{"formula": "Si3Se4", "sg": "Pbam", "xc": "DFT (r2SCAN)", "remark": "doubtful: it relaxed to a cell whose proportions differ from the given one's by over 8%", "lowest zone-center optical phonon frequency (negative if imaginary) [1/cm]": 24.28}
{"formula": "Cu₂ZnSnSe₃Te", "sg": "Cm", "case": "biaxially strained by +2.4% in the (001) plane, cell otherwise fixed", "xc": "DFT (PBEsol)", "lowest zone-center optical phonon frequency (negative if imaginary) [1/cm]": 58.05}
{"formula": "Ga4NP2Bi", "sg": "Pmm2", "xc": "PET-OMAD-S (machine-learned potential)", "lowest zone-center optical phonon frequency (negative if imaginary) [1/cm]": 39.17}
{"formula": "In2GaP2Sb", "sg": "I-4m2", "xc": "PET-OMat-S (machine-learned potential)", "lowest zone-center optical phonon frequency (negative if imaginary) [1/cm]": 44.19, "orientation-averaged phonon thermal conductivity at 300 K [W m⁻¹ K⁻¹]": 8.641, "lattice contribution to the thermal conductivity normal to the c axis at 300 K [W m⁻¹ K⁻¹]": 10.23, "isotopically pure lattice thermal conductivity κ_pure at 300 K, averaged over x, y and z [W m⁻¹ K⁻¹]": 8.715}
{"formula": "Sr₂Bi₂O₇", "sg": "Imma", "case": "under biaxial strain of -1% in the (010) plane", "xc": "MACE-MPA-0 (machine-learned potential)", "lowest zone-center optical phonon frequency (negative if imaginary) [1/cm]": 52.45}
{"formula": "Sn3O4", "sg": "P21/c", "xc": "rVV10", "lowest zone-center optical phonon frequency (negative if imaginary) [1/cm]": 70.42}
{"formula": "ScPtNiSn", "sg": "F-43m", "xc": "PET-OMat-S (machine-learned potential)", "lowest zone-center optical phonon frequency (negative if imaginary) [1/cm]": 35.51}
{"formula": "BaPbWO₆", "sg": "P312", "xc": "DFT (r2SCAN)", "lowest zone-center optical phonon frequency (negative if imaginary) [1/cm]": 29.11, "mean high-frequency relative permittivity": 4.522, "polarization-averaged long-wavelength refractive index": 2.126}